First-principles data

With r2SCAN+rVV10, we obtain for KMnO2 (Pmn21) a heat of formation of -2.03 eV atom⁻¹.

Calculations on OsAsTe (Fdd2) with r²SCAN yield a heat of formation of -0.25 eV atom⁻¹.

With r²SCAN, we obtain for Cs2(BF4)Cl (I4/mcm, #140) a heat of formation of -2.96 eV atom⁻¹.

Calculations on Ni3Si8O19 (P1, #1) with r2SCAN+U yield a heat of formation of -2.65 eV atom⁻¹.

Calculations on YMgCoH6 (F-43m) with r²SCAN yield a heat of formation of -0.39 eV atom⁻¹.

With GGA-PBE, we obtain for Cs3Ag3As2 (R-3m, #166) a heat of formation of -0.36 eV atom⁻¹.

With HSE06, we obtain for BiOF (bismuth oxyfluoride) (F-43m, #216) a heat of formation of -1.50 eV atom⁻¹.

Calculations on GdAuBi (P63/mmc, #194) with r²SCAN yield a heat of formation of -0.79 eV atom⁻¹.